Simulation summary

Formula & Symmetry & System & Functional & Length of the most stretched Ta–C bond at 0% shear strain [Å] & Length of the most stretched Ta–C bond at 1.4% shear strain [Å] & Length of the most stretched Ta–C bond at 3.5% shear strain [Å] & Length of the most stretched Ta–C bond at 7% shear strain [Å] & Length of the most stretched Ta–C bond at 10.5% shear strain [Å] & Length of the most stretched Ta–C bond at 14% shear strain [Å] \\
\hline
cubic tantalum carbide & Fm-3m & fully relaxed (001)[110] shear deformation & r²SCAN & 2.231 & 2.231 & 2.233 & 2.239 & 2.250 & 2.266 \\